Computed values

HSE06 predicts that a La3PAs2(010) slab [Immm, #71] (12.1 Å thick) has a calculated smallest direct gap of 0.145 eV.